{"formula": "Mo4Nb2Ge3C3", "sg": "C2/c", "xc": "r2SCAN meta-GGA", "nearest-neighbour bond length d(Mo–C) [Å]": 2.14, "nearest-neighbour bond length d(Nb–C) [Å]": 2.18, "nearest-neighbour bond length d(Mo–Ge) [Å]": 2.68}
{"formula": "Cd2CaO3", "sg": "P-3m1", "xc": "r2SCAN meta-GGA", "nearest-neighbour bond length d(Ca–O) [Å]": 2.36, "nearest-neighbour bond length d(Cd–O) [Å]": 2.36}
{"formula": "LaCaAsSe", "sg": "R3m", "xc": "r2SCAN+rVV10", "nearest-neighbour bond length d(La–As) [Å]": 2.98, "nearest-neighbour bond length d(Ca–As) [Å]": 3.01, "nearest-neighbour bond length d(Ca–Se) [Å]": 3.05}
{"formula": "CrTi2Ge2", "sg": "P4/mbm", "xc": "r2SCAN meta-GGA", "d_NN(Ge–Ge) [Å]": 2.52, "nearest-neighbour bond length d(Cr–Ge) [Å]": 2.53, "nearest-neighbour bond length d(Ti–Ge) [Å]": 2.57}
{"formula": "AuPtPdFe", "sg": "P4mm", "xc": "r2SCAN meta-GGA", "nearest-neighbour bond length d(Fe–Pt) [Å]": 2.59, "nearest-neighbour bond length d(Fe–Pd) [Å]": 2.62, "nearest-neighbour bond length d(Pd–Au) [Å]": 2.86}
{"formula": "AgMg5", "sg": "P-62m", "xc": "r2SCAN meta-GGA", "d_NN(Mg–Mg) [Å]": 2.99, "nearest-neighbour bond length d(Mg–Ag) [Å]": 3.01}
{"formula": "Bi4PdNi2", "sg": "C2/m", "xc": "r2SCAN meta-GGA", "nearest-neighbour bond length d(Ni–Bi) [Å]": 2.64, "nearest-neighbour bond length d(Ni–Pd) [Å]": 2.79}
{"formula": "Ni2ZrLaP2", "sg": "P-3m1", "xc": "r2SCAN meta-GGA", "nearest-neighbour bond length d(Ni–P) [Å]": 2.22, "nearest-neighbour bond length d(Zr–Ni) [Å]": 2.80, "nearest-neighbour bond length d(La–P) [Å]": 3.10}
{"formula": "RuCuZn4", "sg": "C2/m", "xc": "r2SCAN meta-GGA", "d_NN(Zn–Zn) [Å]": 2.39, "nearest-neighbour bond length d(Ru–Cu) [Å]": 2.65}
{"formula": "Co3(C4O4)2(OH)2", "sg": "C2/m", "xc": "r2SCAN meta-GGA", "nearest-neighbour bond length d(H–O) [Å]": 0.96, "nearest-neighbour bond length d(C–O) [Å]": 1.24, "nearest-neighbour bond length d(Co–O) [Å]": 2.02}
{"formula": "Au2Cu6Rh", "sg": "Amm2", "xc": "r2SCAN meta-GGA", "d_NN(Cu–Cu) [Å]": 2.37, "nearest-neighbour bond length d(Cu–Au) [Å]": 2.59, "nearest-neighbour bond length d(Rh–Cu) [Å]": 2.61}
{"formula": "ordered LaAu2Ga0.5Al1.5", "sg": "P-4m2", "xc": "r2SCAN meta-GGA", "nearest-neighbour bond length d(Au–Al) [Å]": 2.53, "nearest-neighbour bond length d(Au–Ga) [Å]": 2.61, "nearest-neighbour bond length d(La–Au) [Å]": 3.39}
{"formula": "MoTaZr2", "sg": "P4mm", "xc": "r2SCAN meta-GGA", "nearest-neighbour bond length d(Ta–Mo) [Å]": 2.73, "nearest-neighbour bond length d(Zr–Mo) [Å]": 2.90, "nearest-neighbour bond length d(Zr–Ta) [Å]": 3.04}
{"formula": "ordered Ba0.75Sr0.25Sn3", "sg": "Pmm2", "xc": "r2SCAN meta-GGA", "d_NN(Sn–Sn) [Å]": 3.00, "nearest-neighbour bond length d(Sr–Sn) [Å]": 3.60, "nearest-neighbour bond length d(Ba–Sn) [Å]": 3.62}
{"formula": "MgZrS3O12", "sg": "R3c", "xc": "r2SCAN meta-GGA", "nearest-neighbour bond length d(S–O) [Å]": 1.44, "nearest-neighbour bond length d(Mg–O) [Å]": 2.04, "nearest-neighbour bond length d(Zr–O) [Å]": 2.06}
{"formula": "Co9NbTi2", "sg": "R-3m", "xc": "r2SCAN meta-GGA", "d_NN(Co–Co) [Å]": 2.31, "nearest-neighbour bond length d(Ti–Co) [Å]": 2.67, "nearest-neighbour bond length d(Nb–Co) [Å]": 2.72}